First-principles data

Ga16Ni7Ti6 (space group Fm-3m), temperature: 1200 / PET-MAD corrected by r2SCAN, by classical dynamics at 300 K / coefficient of linear thermal expansion (CLTE) at 300 K from MD simulations using a DFT-corrected machine-learning potential: 14.6 ppm/K